1. hydroxylated (101) face of α-cristobalite SiO₂ with 4.9 OH nm⁻² present as single silanols, band of the O-H stretch of hydrogen-bonded OH bonded to Si (the lower in wavenumber of 2 such; one mode per cell) at the reacting site after the step O-H* + Mo(NtBu)2(NMe2)2 → O-Mo(NtBu)2(NMe2)* + HNMe2, slab model with a cell area of 1.6 nm²: r²SCAN+rVV10 (remark: such values missed their lab check in r2SCAN+rVV10; the product may have lower forms) ω_harm 3055 cm-1, vibrational wavenumber in the harmonic approximation with hydrogen exchanged for deuterium 2237 cm-1
2. diamond cubic Si [Fd-3m], O on Si's site, charge -1, C2v symmetry, local vibrational mode: the 2nd highest of 2, mostly of atoms other than the defect's O: RPBE at r²SCAN's lattice harmonic vibrational frequency (64-site supercell, single k-point) 521 cm-1
3. monoclinic hafnia [P2₁/c, No. 14], Al_Hf–Hᵢ pair, charge 0, C1 symmetry, local vibrational mode: the highest of 2, mainly a stretch of O-H: HSE06 at r²SCAN's lattice harmonic vibrational wavenumber 3705 cm-1
4. wurtzite GaN [P63mc], interstitial H, charge -1, C3v symmetry, local vibrational mode: the 2nd highest of 2: RPBE at r²SCAN's lattice harmonic vibrational wavenumber 1213 cm-1
5. bare beta-Si₃N₄ (0001), band of the N-C stretch of CH2 bonded to C and N (mixed with the rock of CH3 bonded to C; the 3rd highest in wavenumber of 3 such; one mode per cell) at the reacting site after the step Hf(NEtMe)4 → Hf(NEtMe)3* + NEtMe*, slab model with a cell area of 1.5 nm²: rev-vdW-DF2 (remark: such values missed their lab check in r2SCAN+rVV10; the product may have lower forms) ω_harm 802 cm-1
6. gaseous TiHF2⁻, triplet, anion of: difluorohydridotitanium: ωB97X-D3(BJ) ω_1 (harmonic, 6 modes in ascending order) 155 cm-1, ω_2 (harmonic, 6 modes in ascending order) 182 cm-1, ω_3 (harmonic, 6 modes in ascending order) 402 cm-1, ω_4 (harmonic, 6 modes in ascending order) 526 cm-1, ω_5 (harmonic, 6 modes in ascending order) 604 cm-1, ω_6 (harmonic, 6 modes in ascending order) 1390 cm-1
7. 4H-silicon carbide [P6₃mc, No. 186], Sc_Si–Cᵢ pair, 4H polytype, charge -1, Cs symmetry, local vibrational mode: the 2nd highest of 3, mainly a stretch of Si-C: HSE06 at r²SCAN's lattice (remark: may lie within the host's longitudinal optical band) harmonic vibrational wavenumber 991 cm-1
8. clean α-Al₂O₃(0001) surface, band of the rock of CH3 bonded to N (the 3rd highest in wavenumber of 3 such; 2 modes per cell) at the reacting site after the step SiMe3(NMe2) → SiMe3* + NMe2*, slab model with a cell area of 1.4 nm²: rev-vdW-DF2 (remark: such values missed their lab check in r2SCAN+rVV10; the product may have lower forms) intensity-weighted harmonic frequency ΣI_iω_i/ΣI_i 1063 cm-1
9. ordered Hf₀.₅Zr₀.₅O₂ [Pc, No. 7], N_O defect, polar orthorhombic phase, Hf and Zr in alternate (001) planes, charge +3, at a 3-fold site of O, C1 symmetry, local vibrational mode: the highest of 2, mainly a stretch of O-N: RPBE at r²SCAN's lattice (remark: its lab check passed, but had no case like this; the structure may be metastable in r2SCAN) harmonic vibrational wavenumber 912 cm-1
10. wurtzite ZnO [P63mc], S on O's site next to interstitial H, charge +1, Cs symmetry, local vibrational mode: the 2nd highest of 4 found about its light atoms, a bend or wag of H across its bond to O: DFT-r2SCAN (remark: further local modes may be missing) harmonic vibrational wavenumber 865 cm-1, harmonic wavenumber with deuterium substituted for the hydrogen atom of the defect 629 cm-1, ω_harm (¹⁶O→¹⁸O, one O at 0.98 Å from defect H) 864 cm-1
11. Ge(100)-(2×1) with 0.5 ML SH and 0.5 ML H (one of each on every dimer, SH all on one side of the row), band of the bend of SH bonded to Ge (4 modes per cell), slab model with a cell area of 1.3 nm²: r²SCAN+rVV10 intensity-weighted harmonic frequency ΣI_iω_i/ΣI_i 730 cm-1, vibrational wavenumber in the harmonic approximation with hydrogen exchanged for deuterium 531 cm-1
12. monoclinic gallium(III) oxide, Be_Ga–C_O pair, charge +3, at a 6-fold site of Ga and a 4-fold site of O, C1 but nearly Cs symmetry, local vibrational mode: the 3rd highest of 3, mainly a stretch of O-Be: HSE06 at r²SCAN's lattice (remark: its lab check passed, but had no case like this) harmonic vibrational wavenumber 905 cm-1